crystal; symmetry; functional; net spin moment [μ_B/atom]
Rh2Pt5B; P3m1; r2SCAN; 0.00